DFT results

r2SCAN+SOC predicts that the (100) surface plane of TiPdAu in I4mm, #107 (8.3 Å thin film) has a surface energy of 2.3 J/m2.